formula, space group, method, result, experiment
CaMgIn3, I-4m2, r2SCAN, states at the Fermi level per eV per atom of its element (Ca 3d) 0.22; states at the Fermi level per eV per atom of its element (In 5s) 0.040; states at the Fermi level per eV per atom of its element (In 5p) 0.22, -
orthorhombic CaCuSn, "Pnma, orthorhombic", r2SCAN, mean Bader basin volume (Ca) 14.3 Å³; mean Bader basin volume (Cu) 20.4 Å³; mean Bader basin volume (Sn) 31.3 Å³, -
monoclinic Mg3(BO3)(OH)2F, "Pm, monoclinic", r2SCAN, mean electron effective mass 0.80 electron masses, -
monoclinic Eu5Rh2, "C2/c, monoclinic", r2SCAN, volume 29.5 Å³ per atom, -
CH3EuO7S, P41, r²SCAN+rVV10, bulk over shear modulus 2.04; longitudinal sound speed 5.21 km/s; transverse sound speed 2.84 km/s; mean sound speed 3.16 km/s; Debye temperature 430 K; minimum lattice thermal conductivity 1.3 W/(m K), -
tetragonal MnZrSnO6, "P42nm, tetragonal", r²SCAN+U, nearest neighbours (Mn–O) 1.91 Å; nearest neighbours (Sn–O) 2.06 Å; nearest neighbours (Zr–O) 2.08 Å, -
tetragonal Rb2CaMgSb2, "P-4m2, tetragonal", HSE06, calculated least direct gap 1.90 eV; calculated band gap with spin-orbit coupling 1.66 eV; calculated least direct gap with spin-orbit coupling 1.72 eV, -
CoBr2·4H2O, P21/c, r²SCAN+U+rVV10, formation energy -1.02 eV per atom, -
tetragonal TiCo2Zn, "P4/mmm, tetragonal", r2SCAN, plasma frequency 3.62 eV; rms Fermi velocity 4.76 ×10⁵ m/s; resistivity times mean free path 18.4 ×10⁻¹⁶ Ω m²; lowest plasma frequency 1.33 eV; highest plasma frequency 4.33 eV; resistivity times mean free path along best axis 13.0 ×10⁻¹⁶ Ω m², -
monoclinic Ba2AlBiAs, "P21/m, monoclinic", r²SCAN+rVV10, "band centre from the Fermi level (filled shells, Bi 6p) -2.59 eV; electrons per atom (filled shells, As 4s) 1.7; band centre from the Fermi level (filled shells, As 4s) -10.57 eV; electrons per atom (filled shells, As 4p) 4.6; band centre from the Fermi level (filled shells, As 4p) -2.36 eV", -
Sr2PtBiN, P4/mmm, r²SCAN+rVV10, "electrons per atom (filled shells, Pt 5d) 8.5; band centre from the Fermi level (filled shells, Pt 5d) -3.76 eV; electrons per atom (filled shells, Bi 6s) 1.8; band centre from the Fermi level (filled shells, Bi 6s) -10.43 eV; electrons per atom (filled shells, Bi 6p) 4.5; band centre from the Fermi level (filled shells, Bi 6p) -1.78 eV", -
rhombohedral Sr2MgAl3, "R-3m, rhombohedral", r2SCAN, elastic constant (C11) 88.5 GPa; elastic constant (C12) 23.1 GPa; elastic constant (C13) 17.6 GPa; elastic constant (C33) 103 GPa; elastic constant (C44) 34.0 GPa; elastic constant (C14) 2.1 GPa, -
monoclinic Tl2SrPuSe4, "P2/m, monoclinic", r²SCAN+rVV10, net magnetic moment 0.00 μB per atom, -
monoclinic Ce4Ge5Si2, "P2/m, monoclinic", r2SCAN, volume 22.5 Å³ per atom, -
triclinic C15H12N2O4S, "P-1, triclinic", r²SCAN+rVV10, formation energy -0.12 eV per atom, -
Ni5CoTe12, C2/m, r²SCAN+rVV10, formation energy -0.23 eV per atom, -
orthorhombic FeNi3P2, "Ibam, orthorhombic", r2SCAN, unscreened plasma energy of free electrons 2.36 eV; least unscreened plasma energy over polarisations 2.06 eV; lowest plasmon 21.23 eV; sunlight absorbed by an opaque piece 45 %; daylight through a 10 nm film 25 %; width of hyperbolic range 0.00 eV, -
tetragonal Ti2SiAs3, "P-4m2, tetragonal", r2SCAN, interband ε2 (0.5 eV) 25; interband ε2 (0.75 eV) 24; interband ε2 (1 eV) 19; interband ε2 (1.25 eV) 16; interband ε2 (1.5 eV) 17; interband ε2 (2 eV) 26, -
tetragonal LaTiNbIr2, "I-4m2, tetragonal", r2SCAN, mean Bader basin volume (La) 21.9 Å³; mean Bader basin volume (Ti) 10.8 Å³; mean Bader basin volume (Nb) 15.4 Å³; mean Bader basin volume (Ir) 27.5 Å³, -
trigonal NaTlTeCl6, "P-31c, trigonal", r²SCAN with spin–orbit coupling, valence spin splitting 0.00 meV; valence spin splitting coefficient α 0.00 eV Å; conduction spin splitting 0.00 meV; conduction spin splitting coefficient α 0.00 eV Å, -
Rh2InSn, I4/mmm, r2SCAN, interband ε2 (3 eV) 9.4; interband ε2 (5 eV) 11, -
tetragonal BaAg2SiSe4, "I-42m, tetragonal", HSE06, calculated band gap 1.20 eV, band gap = 1.83 eV (tetragonal)
Y3AgAu2In3, P-62m, r2SCAN, permittivity at 633 nm (ε1) -2.0; permittivity at 633 nm (ε2) 24, -
monoclinic Tl2Cu2NpS4, "C2/m, monoclinic", r2SCAN, volume 22.7 Å³ per atom, -